harmonic transition-state theory on RPBE//rev-vdW-DF2 predicts that SiBr₃I* dissociation into SiBr₂I* and Br* on the Si-terminated C49-TiSi₂(021) surface (a < c < b) (remark: the reactant is unbound in this method, so this means little) has a log10(k_1/s⁻¹), forward step, T = 200 °C of 9.7, a log10(k_1/s⁻¹), forward step, T = 300 °C of 10.2 and a log10(k_1/s⁻¹), forward step, T = 400 °C of 10.5. harmonic transition-state theory on optB88-vdW//rev-vdW-DF2 predicts that the reaction CH3C(C)CCH3* → CH3C(C)CCH2* + H* on Ru(0001) (remark: the same calculation in rev-vdW-DF2 missed its lab check on barriers) has a log10(k_1/s⁻¹), forward step, T = 200 °C of 9.7, a log10(k_1/s⁻¹), forward step, T = 300 °C of 10.2, a log10(k_1/s⁻¹), forward step, T = 400 °C of 10.7 and a log10 of the reverse rate constant in s⁻¹ at 300 °C, per site at unit coverages of 7.4. harmonic transition-state theory on rev-vdW-DF2 gives the reaction Mo(N(CH3)2)4* + H* → Mo(N(CH3)2)3* + HN(CH3)2* on Mo(110) (remark: this method missed its lab check on barriers) a common logarithm of the rate constant of the forward reaction in s⁻¹ per site, at 200 °C and unit coverages of -1.6, a common logarithm of the rate constant of the forward reaction in s⁻¹ per site, at 300 °C and unit coverages of 1.0, a common logarithm of the rate constant of the forward reaction in s⁻¹ per site, at 400 °C and unit coverages of 2.8 and a log10 of the reverse rate constant in s⁻¹ at 300 °C, per site at unit coverages of -6.2. harmonic transition-state theory on optB88-vdW//rev-vdW-DF2 predicts that the reaction HCl* + O* → OH* + Cl* on Si-terminated hexagonal MoSi2(10-11) (remark: the same calculation in rev-vdW-DF2 missed its lab check on barriers) has a common logarithm of the rate constant of the forward reaction in s⁻¹ per site, at 200 °C and unit coverages of 8.3, a common logarithm of the rate constant of the forward reaction in s⁻¹ per site, at 300 °C and unit coverages of 8.8, a common logarithm of the rate constant of the forward reaction in s⁻¹ per site, at 400 °C and unit coverages of 9.1 and a log10 of the reverse rate constant in s⁻¹ at 300 °C, per site at unit coverages of 0.9. harmonic transition-state theory on optB88-vdW//rev-vdW-DF2 gives AlBrCl₃(a) → AlBrCl₂(a) + Cl(a) on Al₃Sc(111)-Al/Sc (remark: the same calculation in rev-vdW-DF2 missed its lab check on barriers) a log10(k_1/s⁻¹), forward step, T = 200 °C of 8.8, a log10(k_1/s⁻¹), forward step, T = 300 °C of 9.4, a log10(k_1/s⁻¹), forward step, T = 400 °C of 9.9 and a log10 of the reverse rate constant in s⁻¹ at 300 °C, per site at unit coverages of 3.4. harmonic transition-state theory on r2SCAN+rVV10//rev-vdW-DF2 gives the dissociation of adsorbed COOH into adsorbed CO₂ and H on Co(0001) (remark: the same calculation in rev-vdW-DF2 missed its lab check on barriers) a log10(k_1/s⁻¹), forward step, T = 200 °C of 3.1, a log10(k_1/s⁻¹), forward step, T = 300 °C of 5.0, a log10(k_1/s⁻¹), forward step, T = 400 °C of 6.3 and a log10 of the reverse rate constant in s⁻¹ at 300 °C, per site at unit coverages of 1.0. harmonic transition-state theory on optB88-vdW//rev-vdW-DF2 gives Cl atom transfer from adsorbed NbCl₃ to the Si-terminated NbSi₂(101̄2) surface, leaving NbCl₂* (remark: the same calculation in rev-vdW-DF2 missed its lab check on barriers; the surface itself rearranges) a log10(k_1/s⁻¹), forward step, T = 200 °C of 8.2, a log10(k_1/s⁻¹), forward step, T = 300 °C of 9.0, a log10(k_1/s⁻¹), forward step, T = 400 °C of 9.6 and a log10 of the reverse rate constant in s⁻¹ at 300 °C, per site at unit coverages of 9.3. harmonic transition-state theory on optB88-vdW//rev-vdW-DF2 predicts that the reaction CN* → C* + N* on Ru/Si-terminated CsCl-type RuSi(110) (remark: the same calculation in rev-vdW-DF2 missed its lab check on barriers) has a log10(k_1/s⁻¹), forward step, T = 200 °C of -11.5, a log10(k_1/s⁻¹), forward step, T = 300 °C of -7.4, a log10(k_1/s⁻¹), forward step, T = 400 °C of -4.6 and a log10 of the reverse rate constant in s⁻¹ at 300 °C, per site at unit coverages of -3.3. harmonic transition-state theory on r2SCAN+rVV10//rev-vdW-DF2 predicts that the reaction SiH3OH* → SiH2OH* + H* on Si-terminated Mo5Si3(110) (remark: the same calculation in rev-vdW-DF2 missed its lab check on barriers; only an estimate, as no saddle converged) has a log10(k_1/s⁻¹), forward step, T = 200 °C of 9.3, a log10(k_1/s⁻¹), forward step, T = 300 °C of 10.0, a log10(k_1/s⁻¹), forward step, T = 400 °C of 10.4, a log10 of the reverse rate constant in s⁻¹ at 300 °C, per site at unit coverages of 4.3 and a log10 of the reaction probability per gas-surface collision at 300 °C of 0.0. harmonic transition-state theory on r2SCAN+rVV10//rev-vdW-DF2 predicts that SiHI₂(a) → SiI₂(a) + H(a) on CoSi₂(110)-Co/Si (remark: the same calculation in rev-vdW-DF2 missed its lab check on barriers) has a log10(k_1/s⁻¹), forward step, T = 200 °C of 10.6, a log10(k_1/s⁻¹), forward step, T = 300 °C of 11.1 and a log10(k_1/s⁻¹), forward step, T = 400 °C of 11.4. harmonic transition-state theory on RPBE//rev-vdW-DF2 gives CCHCO(ads) → CHC(ads) + CO(ads) on Rh(211) a log10(k_1/s⁻¹), forward step, T = 200 °C of 9.7, a log10(k_1/s⁻¹), forward step, T = 300 °C of 10.4, a log10(k_1/s⁻¹), forward step, T = 400 °C of 10.8 and a log10 of the reverse rate constant in s⁻¹ at 300 °C, per site at unit coverages of -0.2. harmonic transition-state theory on RPBE//rev-vdW-DF2 gives the reaction C2H5* → CH3* + CH2* on Si-terminated TiSi(210) (axes b < c < a) a log10(k_1/s⁻¹), forward step, T = 200 °C of -3.4, a log10(k_1/s⁻¹), forward step, T = 300 °C of -0.5, a log10(k_1/s⁻¹), forward step, T = 400 °C of 1.5 and a log10 of the reverse rate constant in s⁻¹ at 300 °C, per site at unit coverages of 1.9. harmonic transition-state theory on r2SCAN+rVV10//rev-vdW-DF2 gives the elementary step CH₃CH₂CH₂* → CH₃CH₂CH* + H* on the Al-terminated (110) surface of γ-TiAl (remark: the same calculation in rev-vdW-DF2 missed its lab check on barriers; the slab's lower magnetic state isn't used) a log10(k_1/s⁻¹), forward step, T = 200 °C of 6.9, a log10(k_1/s⁻¹), forward step, T = 300 °C of 7.9, a log10(k_1/s⁻¹), forward step, T = 400 °C of 8.5 and a log10 of the reverse rate constant in s⁻¹ at 300 °C, per site at unit coverages of 1.7. harmonic transition-state theory on optB88-vdW//rev-vdW-DF2 gives the surface reaction CH₂CHO(ads) + O(ads) → CH₂CO(ads) + OH(ads) on Ir(111) (remark: the same calculation in rev-vdW-DF2 missed its lab check on barriers; a lower path, on which other bonds change too, may exist) a common logarithm of the rate constant of the forward reaction in s⁻¹ per site, at 200 °C and unit coverages of -0.9, a common logarithm of the rate constant of the forward reaction in s⁻¹ per site, at 300 °C and unit coverages of 1.5, a common logarithm of the rate constant of the forward reaction in s⁻¹ per site, at 400 °C and unit coverages of 3.3 and a log10 of the reverse rate constant in s⁻¹ at 300 °C, per site at unit coverages of 1.1. harmonic transition-state theory on optB88-vdW//rev-vdW-DF2 predicts that the reaction Mo(NH)(OH)Cl2* → Mo(NH)(OH)Cl* + Cl* on Mo/N-terminated β-Mo2N(001) (remark: the same calculation in rev-vdW-DF2 missed its lab check on barriers; the program warned about an electronic state) has a log10(k_1/s⁻¹), forward step, T = 200 °C of 6.1, a log10(k_1/s⁻¹), forward step, T = 300 °C of 7.4, a log10(k_1/s⁻¹), forward step, T = 400 °C of 8.2 and a log10 of the reverse rate constant in s⁻¹ at 300 °C, per site at unit coverages of 8.1. harmonic transition-state theory on r2SCAN+rVV10//rev-vdW-DF2 predicts that N–O bond cleavage in adsorbed NO on Ni(111), leaving N* and O* (remark: the same calculation in rev-vdW-DF2 missed its lab check on barriers) has a log10(k_1/s⁻¹), forward step, T = 200 °C of 0.2, a log10(k_1/s⁻¹), forward step, T = 300 °C of 2.4, a log10(k_1/s⁻¹), forward step, T = 400 °C of 4.0 and a log10 of the reverse rate constant in s⁻¹ at 300 °C, per site at unit coverages of -8.4. harmonic transition-state theory on rev-vdW-DF2 gives the dissociation of adsorbed Al(N(CH₃)₂)F₂ into adsorbed AlF₂ and adsorbed N(CH₃)₂ on Al/Rh-terminated RhAl(110) (remark: this method missed its lab check on barriers) a log10(k_1/s⁻¹), forward step, T = 200 °C of 5.1, a log10(k_1/s⁻¹), forward step, T = 300 °C of 6.5, a log10(k_1/s⁻¹), forward step, T = 400 °C of 7.5, a log10 of the reverse rate constant in s⁻¹ at 300 °C, per site at unit coverages of 9.4 and a log10 of the reaction probability per gas-surface collision at 300 °C of 0.0. harmonic transition-state theory on RPBE//rev-vdW-DF2 gives cyclopentadienyl transfer from adsorbed Al(CH₃CH(CH₂)CH₃)(Cp) to the Al/Ir-terminated IrAl(110) surface to leave adsorbed Al(CH₃CH(CH₂)CH₃) (remark: the saddle is mainly another motion than the bond's breaking) a log10(k_1/s⁻¹), forward step, T = 200 °C of 5.7, a log10(k_1/s⁻¹), forward step, T = 300 °C of 7.1, a log10(k_1/s⁻¹), forward step, T = 400 °C of 8.1 and a log10 of the reverse rate constant in s⁻¹ at 300 °C, per site at unit coverages of 5.2. harmonic transition-state theory on optB88-vdW//rev-vdW-DF2 predicts that the reaction NiCl* → Ni* + Cl* on Ni-terminated δ-Ni2Si(100) (axes b < a < c) (remark: the same calculation in rev-vdW-DF2 missed its lab check on barriers) has a log10(k_1/s⁻¹), forward step, T = 200 °C of 10.4, a log10(k_1/s⁻¹), forward step, T = 300 °C of 10.8, a log10(k_1/s⁻¹), forward step, T = 400 °C of 11.1 and a log10 of the reverse rate constant in s⁻¹ at 300 °C, per site at unit coverages of 11.4. harmonic transition-state theory on optB88-vdW//rev-vdW-DF2 gives Ni(PF₃)₂* dissociation into Ni(PF₃)* and PF₃* on the Ni/Si-terminated NiSi(111) surface (remark: the same calculation in rev-vdW-DF2 missed its lab check on barriers) a log10(k_1/s⁻¹), forward step, T = 200 °C of 9.0, a log10(k_1/s⁻¹), forward step, T = 300 °C of 9.7, a log10(k_1/s⁻¹), forward step, T = 400 °C of 10.2 and a log10 of the reverse rate constant in s⁻¹ at 300 °C, per site at unit coverages of 5.9. harmonic transition-state theory on optB88-vdW//rev-vdW-DF2 predicts that the Ir(CH₂CHCH₂)(CO)₃* → Ir(CH₂CHCH)(CO)₃* + H* step on the Si-terminated IrSi(011) slab (axes b < a < c) (remark: the same calculation in rev-vdW-DF2 missed its lab check on barriers) has a log10(k_1/s⁻¹), forward step, T = 200 °C of -2.6, a log10(k_1/s⁻¹), forward step, T = 300 °C of 0.3, a log10(k_1/s⁻¹), forward step, T = 400 °C of 2.3, a log10 of the reverse rate constant in s⁻¹ at 300 °C, per site at unit coverages of 2.0 and a log10 of the reaction probability per gas-surface collision at 300 °C of 0.0. harmonic transition-state theory on rev-vdW-DF2 gives AlH(N(CH₃)₂)(a) → AlH(a) + N(CH₃)₂(a) on mixed Al/Ni-terminated NiAl (110) (remark: this method missed its lab check on barriers) a log10(k_1/s⁻¹), forward step, T = 200 °C of 2.1, a log10(k_1/s⁻¹), forward step, T = 300 °C of 3.9, a log10(k_1/s⁻¹), forward step, T = 400 °C of 5.2 and a log10 of the reverse rate constant in s⁻¹ at 300 °C, per site at unit coverages of 10.3. harmonic transition-state theory on rev-vdW-DF2 gives the reaction of adsorbed TiBr₄ with adsorbed Al to form adsorbed TiBr₃ and adsorbed AlBr on the Al-terminated (110) facet of Al₃Ti (remark: this method missed its lab check on barriers; the program warned about an electronic state) a common logarithm of the rate constant of the forward reaction in s⁻¹ per site, at 200 °C and unit coverages of 7.3, a common logarithm of the rate constant of the forward reaction in s⁻¹ per site, at 300 °C and unit coverages of 8.3, a common logarithm of the rate constant of the forward reaction in s⁻¹ per site, at 400 °C and unit coverages of 9.1 and a log10 of the reverse rate constant in s⁻¹ at 300 °C, per site at unit coverages of 7.3. harmonic transition-state theory on r2SCAN+rVV10//rev-vdW-DF2 predicts that the reaction SiBr* + H* → HBr* + Si* on Si-terminated tetragonal WSi₂(112) (remark: the same calculation in rev-vdW-DF2 missed its lab check on barriers) has a common logarithm of the rate constant of the forward reaction in s⁻¹ per site, at 200 °C and unit coverages of -3.6, a common logarithm of the rate constant of the forward reaction in s⁻¹ per site, at 300 °C and unit coverages of -0.6, a common logarithm of the rate constant of the forward reaction in s⁻¹ per site, at 400 °C and unit coverages of 1.5 and a log10 of the reverse rate constant in s⁻¹ at 300 °C, per site at unit coverages of 11.4. harmonic transition-state theory on r2SCAN+rVV10//rev-vdW-DF2 gives the surface reaction Ti(NH)Br₄(ads) → Ti(HBr)NBr₃(ads) on TiN(100) with N/Ti termination (remark: the same calculation in rev-vdW-DF2 missed its lab check on barriers; no saddle was found on the path) a log10(k_1/s⁻¹), forward step, T = 200 °C of -1.3, a log10(k_1/s⁻¹), forward step, T = 300 °C of 1.5 and a log10(k_1/s⁻¹), forward step, T = 400 °C of 3.4. harmonic transition-state theory on r2SCAN+rVV10//rev-vdW-DF2 gives Cl atom transfer from adsorbed SiCl₃ to the Si-terminated NiSi₂(111) surface, leaving SiCl₂* (remark: the same calculation in rev-vdW-DF2 missed its lab check on barriers) a log10(k_1/s⁻¹), forward step, T = 200 °C of 1.8, a log10(k_1/s⁻¹), forward step, T = 300 °C of 3.7, a log10(k_1/s⁻¹), forward step, T = 400 °C of 5.0 and a log10 of the reverse rate constant in s⁻¹ at 300 °C, per site at unit coverages of 4.6. harmonic transition-state theory on r2SCAN+rVV10//rev-vdW-DF2 gives CH₃C(CH₂)N(a) → CH₂C(CH₂)N(a) + H(a) on the Al-terminated (001) face of θ-CuAl₂ (remark: the same calculation in rev-vdW-DF2 missed its lab check on barriers; the surface itself rearranges) a log10(k_1/s⁻¹), forward step, T = 200 °C of -0.4, a log10(k_1/s⁻¹), forward step, T = 300 °C of 1.8, a log10(k_1/s⁻¹), forward step, T = 400 °C of 3.4 and a log10 of the reverse rate constant in s⁻¹ at 300 °C, per site at unit coverages of 1.3.